Simulation summary

When an interface-adjacent O vacancy in the SiO₂/4H-SiC(1-100) heterostructure (a-SiO₂ side, 4.6 Å from interface 2, site with 2 Si nearest neighbors) is calculated with HISS (remark: one site in one model; the same calculation in HSE06 missed its lab check), the transition level above valence band of 4H-SiC (+1/0) is 2.57 eV.